First-principles data

With r²SCAN, we obtain for Hf3Ti3Au2 (Pmma, no. 51) (2:2 superlattice) a mean nearest-neighbour (NN) distance of titanium for a coordination number of 12 of 2.963 angstrom.